Simulation summary

A neutral vacancy on the In sublattice (V<sub>In</sub>) in Cu<sub>2</sub>InGaS<sub>4</sub> (I-4) (32-atom host supercell) was studied in GGA-PBE, where its avg. 1NN radial relaxation around the defect (+ outward, − inward) equals -0.113 Å and its largest displacement of a host atom equals 0.156 Å.
A neutral vacancy on the Ir sublattice (V<sub>Ir</sub>) in IrCo<sub>2</sub> (Immm) ((010)-oriented, in-plane biaxial strain of +4.5%, supercell size 24 atoms) was studied in GGA-PBE, where its avg. 1NN radial relaxation around the defect (+ outward, − inward) equals -0.023 Å and its largest displacement of a host atom equals 0.101 Å.
Within GGA-PBE, neutral Mg on the Pt site (Mg<sub>Pt</sub>) in Li<sub>2</sub>Mg<sub>4</sub>PtNi (R-3m) (32-atom host supercell) is found to have an avg. 1NN radial relaxation around the defect (+ outward, − inward) of 0.144 Å and a largest displacement of a host atom of 0.145 Å.
A neutral vacancy on the Zr sublattice (V<sub>Zr</sub>) (site 2 of 2) in Zr<sub>3</sub>TaC<sub>4</sub> (R-3m) (32-atom host supercell) was studied in r²SCAN, where its avg. 1NN radial relaxation around the defect (+ outward, − inward) equals 0.097 Å and its largest displacement of a host atom equals 0.100 Å.
Within DFT-LDA, neutral As on the Sb site (As<sub>Sb</sub>) (site 1 of 2) in Ga<sub>3</sub>AsSb<sub>2</sub> (P3m1) (24-atom supercell under +3% (0001) biaxial strain ({111} of the parent cubic lattice)) is found to have an avg. 1NN radial relaxation around the defect (+ outward, − inward) of -0.120 Å and a largest displacement of a host atom of 0.153 Å.
A neutral Se vacancy in Li4PbSe2I2 (P4/mmm) (36-atom cell) was studied in GGA-PBE, where its avg. 1NN radial relaxation around the defect (+ outward, − inward) equals 0.157 Å and its largest displacement of a host atom equals 0.192 Å.
Within GGA-PBEsol, a neutral vacancy on the Ge sublattice (V<sub>Ge</sub>) (next to 2 Ge and 2 Si) in Ge<sub>5</sub>Si (Cm) (30-atom host supercell) is found to have an avg. 1NN radial relaxation around the defect (+ outward, − inward) of -0.380 Å and a largest displacement of a host atom of 0.443 Å.
Within PBE+D3(BJ), a neutral vacancy on the Se sublattice (V<sub>Se</sub>) (site 1 of 3) in NbMo<sub>3</sub>S<sub>5</sub>Se<sub>3</sub> (P3m1) (36-atom host supercell) is found to have an avg. 1NN radial relaxation around the defect (+ outward, − inward) of -0.008 Å and a largest displacement of a host atom of 0.070 Å.
Within r²SCAN, a neutral Fe vacancy (V<sub>Fe</sub>) in ferrite (Fe) (32-atom host supercell) is found to have an avg. 1NN radial relaxation around the defect (+ outward, − inward) of -0.141 Å and a largest displacement of a host atom of 0.141 Å.
Within PBE+D3(BJ), a neutral Se vacancy (site 3 of 3) in Mo2Se3Te (P3m1) (24-atom cell) is found to have an avg. 1NN radial relaxation around the defect (+ outward, − inward) of -0.036 Å and a largest displacement of a host atom of 0.047 Å.
Within GGA-PBEsol, a neutral vacancy on the Ti sublattice (V<sub>Ti</sub>) in rutile TiO<sub>2</sub> (P4<sub>2</sub>/mnm) (24-atom host supercell) is found to have an avg. 1NN radial relaxation around the defect (+ outward, − inward) of 0.163 Å and a largest displacement of a host atom of 0.427 Å.
Within GGA-PBE, a neutral vacancy on the Ge sublattice (V<sub>Ge</sub>) (site 6 of 6) in ordered Sn<sub>0.25</sub>Si<sub>0.25</sub>Ge<sub>0.5</sub> (P3m1) (36-atom host supercell) is found to have an avg. 1NN radial relaxation around the defect (+ outward, − inward) of -0.413 Å and a largest displacement of a host atom of 0.465 Å.
Within GGA-PBEsol, a neutral vacancy on the Zr sublattice (V<sub>Zr</sub>) in ordered Zr<sub>0.4</sub>Ti<sub>0.6</sub>N (R-3m) (40-atom host supercell) is found to have an avg. 1NN radial relaxation around the defect (+ outward, − inward) of 0.051 Å and a largest displacement of a host atom of 0.082 Å.
A neutral O vacancy (site 2 of 6) in Al3GaO6 (Cm) (30-atom cell) was studied in GGA-PBEsol, where its avg. 1NN radial relaxation around the defect (+ outward, − inward) equals -0.132 Å and its largest displacement of a host atom equals 0.173 Å.
Within GGA-PBE, neutral As on the P site (As<sub>P</sub>) (site 1 of 2) in ordered InP<sub>0.4</sub>As<sub>0.6</sub> (Cm) (30-atom host supercell) is found to have an avg. 1NN radial relaxation around the defect (+ outward, − inward) of 0.066 Å and a largest displacement of a host atom of 0.067 Å.
Within GGA-PBEsol, a neutral vacancy on the Ca sublattice (V<sub>Ca</sub>) (next to 6 Ge) in CaGaGe (P6<sub>3</sub>/mmc) (36-atom host supercell) is found to have an avg. 1NN radial relaxation around the defect (+ outward, − inward) of -0.040 Å and a largest displacement of a host atom of 0.095 Å.